Computed values

formula  system  functional  remark  result
hafnon (hafnium(IV) silicate)  cadmium-for-hafnium substitution  r2SCAN with HSE06 band edges  a further charge may be stable  highest stable charge 0.00 e; lowest stable charge -2 e
amorphous In-Ga-Zn-O (In:Ga:Zn = 1:2:1)  O atom (bonded to 1 In, 1 Ga and 2 Zn at 1.93 to 2.07 Å), quenched structure 8, no defects  r2SCAN meta-GGA  such values missed their lab check; a learned potential made the glass  quadrupole coupling C_Q of ¹⁷O 2.82 MHz; field-gradient asymmetry η 0.57
adsorbate-free Al(111) surface  ordered monolayer of the thiol C6HF5S (R-SH → RS* + ½ H2, R = pentafluorophenyl), surface density 2.9 molecules per nm², 1 in each cell  rev-vdW-DF2  this kind of calculation missed its lab check; such tilts were far too large  tilt of the tails from the surface normal 46 degrees
interstitial H in amorphous In-Nb oxide (In:Nb = 5:1)  -  DD-PBE0  a learned potential made the glass; not checked against measurements; single trapped electrons weren't searched, and may be lower in hybrids  standard deviation over sites of the transition level (+1/-1, counting only the hydride at -1) 0.19 eV
partially Cl-substituted H–Si(111), one H per top Si atom before 7.8 H→Cl exchanges per nm²  one impact of a neutral 25 eV Ar atom, normal-incidence trajectory, lateral offset 1.72 Å from Cl (2.1 Å above top) and 1.72 Å from Si (at top), T = 0 K  r2SCAN molecular dynamics  one trajectory, not a mean  greatest depth of the Ar (below the host's highest atom, negative above it) 2.31 Å; closest approach of the projectile to any Cl atom 2.03 Å; closest approach of the projectile to any Si atom 1.92 Å; greatest recoil energy of any of the slab's Si atoms 1.72 eV; greatest recoil energy of any of the slab's Cl atoms 4.12 eV
polar orthorhombic (Pca21) HfO2 with La on 6.25% of the cation sites and P on 6.25% of the cation sites  stress-free, one quasi-random Hf28La2P2O64 cell, single domain, axis 1 the long one and 3 along the polarization as counted from fluorite  r2SCAN meta-GGA  not checked against measurements  elastic constant C44 58 GPa; elastic constant C55 36 GPa; elastic constant C66 74 GPa
cubic boron monophosphide  lanthanum-for-boron substitution, q = +1, S = 1/2, La relaxed off-site, no electron-phonon scattering  HSE06 (partly with r2SCAN force constants) + T-matrix and Boltzmann transport  the same calculation in r2SCAN missed its lab check on dopants that give free carriers; leaves out scattering by the defect's spin or reorientation; rough, as it's largely extrapolated to long waves; rough, as its electronic state depends on the k-points  lattice thermal conductivity at 300 K (1e21 defects/cm³) 21.4 W/(m K)
Re adatom on a free-standing 1T-TiS2 monolayer containing a single top-layer S vacancy  adsorption site on approach from below  r2SCAN+rVV10  this method missed its lab check  height above the sheet's mid-plane -1.61 Å
Si0.5Ge0.5(100) with OH on each dimer's Si and H on its Ge, on alternate sides of the row, with adsorbed Si2H6  coverage 0.82 per nm², reacted: split into SiH3 (on Si) and SiOH4 (with OH from the surface, unbound), 1 Si-Si bond opened  RPBE-D3//r2SCAN+rVV10  not checked against measurements; one random arrangement of the alloy; other products may be lower  reactive adsorption energy from the gas (negative if exothermic) -0.77 eV
chlorinated monoclinic HfO2(-111), with 9.2 Cl per nm²  reaction Hf(NH2)3* + Cl* → Hf vacancy + HfCl(NH2)3(g) at a top Hf atom (originally bonded to 4 O and 3 Cl), 1.31 nm² cell  r2SCAN+rVV10  not checked against measurements; includes the strain of a crowded layer; may include a rearrangement of the surface  desorption energy of the etch product 3.94 eV
extra Sn atom in organosilicate low-k glass (SiCOH) with one methyl group bonded to each Si  εF = Eg/2, referenced to the VBM  r2SCAN meta-GGA  not checked against measurements; the glass is a bond-switching model; a higher charge may be more stable; no lower charge was tried  most stable charge state 0.00 e
amorphous In-Ga-Zn-O (In:Ga:Zn = 3:2:1)  O atom (bonded to 2 In and 1 Ga; 3.62 Å from the defect) at an O vacancy holding two H (charge 0; as two H on metals; the missing O was bonded to 2 In, 1 Ga and 1 Zn; nearest metals Zn at 1.7 Å, Ga at 2.0 Å, In at 2.8 Å, In at 2.8 Å and In at 3.2 Å)  r2SCAN meta-GGA  such values missed their lab check; a learned potential made the glass; includes a lasting rearrangement of the glass  quadrupole coupling C_Q of ¹⁷O 5.25 MHz; field-gradient asymmetry η 0.54
diamond-cubic germanium  bismuth–vacancy complex (Bi_Ge–V_Ge), lowest formation energy configuration for each q  DD-r2SCAN  the spin is unsure  transition level above valence band (0/-1) 0.15 eV; pressure coefficient of the transition level's height above the valence band (0/-1) -6 meV/GPa; pressure coefficient of the transition level's depth below the conduction band (0/-1) 54 meV/GPa
a-In-Zn-O (cation ratio In:Zn = 1:1)  Zn atom (bonded to 5 O; 3.95 Å from the defect) at interstitial H (charge -1; as a hydroxyl; nearest metals Zn at 2.5 Å, Zn at 2.7 Å, In at 2.8 Å, In at 2.8 Å and In at 3.0 Å)  LAK on r2SCAN geometries  such values missed their lab check; a learned potential made the glass; it may ionize in a larger cell; metals trap two of the electrons, and in HSE06 such forms are almost never as stable as charge +1  quadrupole coupling C_Q of ⁶⁷Zn -20.0 MHz
hydroxylated α-Al2O3(0001), with 15.3 bridging OH per nm²  C atom (in C12H29N3Ta; bonded to 3 H and C; one of 7 alike) of the adsorbed product of the step O-H* + Ta(NtBu)(NEt2)3 → O-Ta(NtBu)(NEt2)2* + HNEt2, coverage 0.73 per nm²  r2SCAN ΔSCF on r2SCAN+rVV10 geometries  not checked against measurements; the product may have lower forms  core-level C 1s binding-energy shift (relative to C bonded to 3 H and C in gaseous Ta(NtBu)(NEt2)3, C-C 1.53 Å) -0.97 eV; initial-state part of the C 1s shift (relative to C bonded to 3 H and C in gaseous Ta(NtBu)(NEt2)3, C-C 1.53 Å) -0.43 eV; final-state (screening) part of the C 1s shift (relative to C bonded to 3 H and C in gaseous Ta(NtBu)(NEt2)3, C-C 1.53 Å) -0.54 eV
single Ru atom adsorbed at an A-type, square-microfaceted step of Hf(0001)  -  RPBE  the same calculation in r2SCAN+rVV10 missed its lab check on metal adatoms; the slab's magnetism may be an artefact  adsorption energy at the step's foot, from the free atom (negative if bound) -7.072 eV